H–O bond cleavage in adsorbed OH on Rh(100), leaving H* and O* by harmonic transition-state theory on RPBE//rev-vdW-DF2 -> log10 of the forward rate constant in s⁻¹ (200 °C) 4.6, log10 of the forward rate constant in s⁻¹ (300 °C) 6.1, log10 of the forward rate constant in s⁻¹ (400 °C) 7.1, log10 of the backward rate constant in s⁻¹ (300 °C, per site at unit coverages) 6.1
indium gallium oxide (amorphous, 2 In per 1 Ga), In atom (with a share of the trapped electrons; neighbours O at 2.14, 2.20 and 2.38 Å; nearest metal In at 3.33 Å; 2.53 Å from the defect) at interstitial H (charge -1; as a hydroxyl; nearest metals Ga at 2.4 Å, In at 2.5 Å, In at 2.7 Å, In at 2.9 Å and In at 3.0 Å) by r²SCAN (remark: not checked against measurements; a learned potential made the glass; the structure isn't a minimum in HSE06; it may ionize in a larger cell; metals trap two of the electrons, and in HSE06 such forms are almost never as stable as charge +1; without the cell's charged background, about 0.2 eV higher per unit of positive charge; with the core hole its sign may differ) -> initial-state In 1s binding-energy shift (relative to its element's mean in the defect-free film) -0.03 eV, initial-state In 1s binding-energy shift (relative to the same atom without the defect) -0.60 eV
the reactant complex of the gas-phase ligand exchange TiH2Cl2 + AlH3 → TiH3Cl + AlH2Cl, singlet by r²SCAN-D4//ωB97X-D3(BJ) (remark: not checked against measurements) -> enthalpy at 298 K relative to the separated reactants -168.3 kJ/mol
bilayer of GaSe-type GaInS2 (S-In-Ga-S from the bottom) on SnSe2 in AbC CaaC stacking, anion positions in capital letters, lowest plane first, strained to remove the lattice mismatch by optB86b-vdW (remark: not checked against measurements) -> electrostatic potential step (vacuum above minus below) 291.7 mV